Calculated properties

Q: What does r2SCAN+rVV10 give for AlEt3 adsorbed on bare Si0.5Ge0.5(100), with buckled dimers (p(2×2)) (coverage 0.82 per nm², reacted: split into AlC4H10 (on Ge) and C2H5 (on Si), 1 Al-C bond opened) (remark: this method missed its lab check; one random arrangement of the alloy; counts from the monomer, though the vapour can be largely dimers; other products may be lower)?
A: The reactive adsorption energy from the gas (negative if exothermic) is -2.76 eV.

Task: estimate the vdW-DF2 result for ZrCl4 adsorbed on Ru(0001), with a full layer of H in fcc hollows (coverage 0.99 per nm², intact) (remark: not checked against measurements).
Answer: ΔE_ads (negative means binding) -0.42 eV